Computed values

Formula  Symmetry  Case  Functional  Volume [Å³/atom]
Pb$_3$S$_2$Se  Immm  -  PET-OMAD-S (machine-learned potential)  26.6
Y$_2$Rh  Fm-3m  -  vdW-DF-C09  25.2
monoclinic AlNbO$_4$  -  -  SOGGA  11.7
MgHg4Se4Te  I-4m2  +1.2% biaxial strain in the (001) plane  r2SCAN  30.1
TaTi$_2$Ru  P4/mmm  -  r2SCAN+rVV10  15.9
CaYPd$_4$Mg$_2$  P-6m2  -  MACE-MPA-0 (machine-learned potential)  20.3
ordered Zn$_{0.5}$Hg$_{0.5}$Te  P3m1  ε$_{biax}$ = +1.5% in the (11-20) plane  HSE06  32.7
PbTiF$_6$  Fm-3m  uniaxial strain ∥ [001]: -3%  r2SCAN  19.7